compound	space group	system	functional	remark	formation energy of a close antisite pair [eV]
tetragonal CaLa2Cu2O6	I4/mmm, tetragonal	Ca_La + La_Ca antisite pair, charge: 0	r2SCAN	-	0.61
trigonal V6C5	P3112, trigonal	C–V antisite pair, charge: 0	r2SCAN	ends as another defect, in which an exchanged atom lies far from the site that it was given	9.37
CaAl2SiO6	Cc	Al and Si on each other's sites, charge: 0	r2SCAN	-	-0.64
L21 ScPd2Al	-	Al_Sc + Sc_Al antisite pair, charge: 0	r2SCAN	-	0.92
tetragonal BaNb7O9	P4/mmm, tetragonal	Ba_Nb + Nb_Ba antisite pair, charge: 0	r2SCAN	ends as another defect, in which an exchanged atom lies far from the site that it was given	7.27
orthorhombic FePd2Se2	Ibam, orthorhombic	Fe_Pd + Pd_Fe antisite pair, charge: 0	r2SCAN	-	0.50
MgNb2S4	Pnnm	Mg and Nb on each other's sites, charge: 0	r2SCAN	-	3.50
monoclinic Y2VO5	C2/c, monoclinic	V–Y antisite pair, charge: 0	r2SCAN+U	-	2.50
tetragonal Hf4TiN4	I4/m, tetragonal	Hf_Ti + Ti_Hf antisite pair, charge: 0	r2SCAN	-	0.11
HP2-silicon(IV) sulfide	P21/c, monoclinic	S_Si + Si_S antisite pair, charge: 0	r2SCAN	ends as another defect, in which an exchanged atom lies far from the site that it was given	4.82
Rh2As	Fm-3m	As and Rh on each other's sites, charge: 0	r2SCAN	-	5.13
tetragonal Li2RhF6 (lithium hexafluororhodate(IV))	P42/mnm, tetragonal	Li_Rh + Rh_Li antisite pair, charge: 0	r2SCAN	-	3.66
tetragonal Zr3Si	P42/n, tetragonal	Si_Zr + Zr_Si antisite pair, charge: 0	r2SCAN	-	2.98
ilmenite-type TiSnO3	R-3, rhombohedral	Sn_Ti + Ti_Sn antisite pair, charge: 0	r2SCAN+rVV10	-	3.70
tetragonal Si2BAs	I-42d, tetragonal	As_Si + Si_As antisite pair, charge: 0	r2SCAN	-	0.85
triclinic CuWO4 (cupric tungstate)	P-1, triclinic	Cu_W + W_Cu antisite pair, charge: 0	r2SCAN	-	3.89
hexagonal MgCu2	P63/mmc, hexagonal	Cu_Mg + Mg_Cu antisite pair, charge: 0	r2SCAN	-	1.05
monoclinic CdZn2S3	Cc, monoclinic	Cd_Zn + Zn_Cd antisite pair, charge: 0	r2SCAN	-	0.05
orthorhombic Ca2Ag7	Cmcm, orthorhombic	Ag_Ca + Ca_Ag antisite pair, charge: 0	r2SCAN	-	1.32
hexagonal Zr5Ga4	P63/mcm, hexagonal	Ga_Zr + Zr_Ga antisite pair, charge: 0	r2SCAN	-	1.91
AlRuO4	P21/c	Al and Ru on each other's sites, charge: 0	r2SCAN	-	0.35
hexagonal Sc5Si3	P63/mcm, hexagonal	Sc_Si + Si_Sc antisite pair, charge: 0	r2SCAN	-	4.74
tetragonal Sc4PdAg3	P4/mmm, tetragonal	Ag_Pd + Pd_Ag antisite pair, charge: 0	r2SCAN	-	0.00
tetragonal Hf2ON2	I4/mmm, tetragonal	N_O + O_N antisite pair, charge: 0	r2SCAN	-	1.36
orthorhombic CaIrSn2	Cmcm, orthorhombic	Ca_Sn + Sn_Ca antisite pair, charge: 0	r2SCAN	-	2.18
tetragonal Ba3Nb5O15	P4/mbm, tetragonal	Ba_Nb + Nb_Ba antisite pair, charge: 0	r2SCAN	-	5.05
tetragonal ZnIn2SnP4	I-42m, tetragonal	In_Sn + Sn_In antisite pair, charge: 0	r2SCAN	-	0.17
tetragonal BaZrO3 (barium zirconium oxide)	I4/mcm, tetragonal	Ba_Zr + Zr_Ba antisite pair, charge: 0	r2SCAN	-	6.19
BiScO3	C2/c	Bi and Sc on each other's sites, charge: 0	r2SCAN	-	1.90
SrPd5	P6/mmm	Pd and Sr on each other's sites, charge: 0	r2SCAN	-	3.31
rhombohedral WMo3	R-3m, rhombohedral	Mo_W + W_Mo antisite pair, charge: 0	r2SCAN	-	-0.01
cubic ZnMo2O4	Fd-3m, cubic	Mo_Zn + Zn_Mo antisite pair, charge: 0	r2SCAN+U	-	2.24